DFT results

Formula; Symmetry; Case; Theory; Remark; Result
tetragonal ordered CuGa₀.₅Al₀.₅Se₂; I-42m; -; r²SCAN+D4+SOC; -; harmonic average of the effective mass of holes over crystal directions 0.291 m_e
LiNbO3-type ZnTiO₃; R3c; -1.5% isotropic strain within the (0001) plane; rigid-ion Morse (force field); -; "strain-induced change in total energy 5.965 meV/atom; mean in-plane normal stress in the tension-positive convention -6.406 GPa"
monoclinic AlInSi₂O₇; C2; -; DFT-r2SCAN; -; electron band mass 0.45 m_e
tetragonal TaRu₅Al₄; P4/mmm; -; DFT (LDA); -; electronic density of states near the Fermi level (within about 0.2 eV) 0.600 states/eV per atom
monoclinic WZr₃Si₃Ge; Pm; -; DFT-r2SCAN; -; ΔHf -0.61 eV per atom
hexagonal Zr₃CuGa₅; P-62m; -; PET-OMat-S (machine-learned potential); -; bulk modulus 105 GPa
Cs5K3S2Se2; Cm; +1.2% uniaxial strain along [100]; DFT-r2SCAN; -; "strain-induced change in total energy 0.227 meV/atom; σ (uniaxial, tension positive) 0.138 GPa"
tetragonal TaMo₄; I4/m; +3.6% isotropic strain within the (001) plane; DFT (LDA); -; average volume per atom 16.2 A^3/atom
cubic KSrP; F-43m; -; WC; -; electron band mass 0.22 m_e
orthorhombic Al₄GeHfO₁₀; Amm2; P = 2.5 GPa; DFT-PBEsol; -; lowest optical phonon frequency at Γ (imaginary shown as negative) 122.4 cm⁻¹
monoclinic Sc₆SbAs₂Se₃; C2/m; -; DFT-r2SCAN; -; lowest optical phonon frequency at Γ (imaginary shown as negative) 80.09 cm⁻¹
Sn3GeO8; R-3; -; MS2; -; average volume per atom 10.5 A^3/atom
Sc4PN3; Pm-3m; -; HISS; -; "Hill shear modulus 136.5 GPa; Hill-averaged Young's modulus 323.8 GPa; maximum phonon frequency at Γ (simulation cell) 554.5 cm⁻¹; Poisson's ratio νH in the Hill approximation 0.186; polycrystalline longitudinal sound velocity 9.438 km/s; transverse sound velocity vt of the polycrystalline aggregate 5.861 km/s"
monoclinic Ir₃Ni₂; C2/m; -; PET-OMat-S (machine-learned potential); -; bulk modulus 272 GPa
hexagonal Sc₂LaSi₆; P6/mmm; -; DFT-PBEsol; doubtful; electronic density of states near the Fermi level (within about 0.2 eV) 0.502 states/eV per atom
trigonal MgLaAg₂Zn₂; P-3m1; -; HISS; -; average volume per atom 21.4 A^3/atom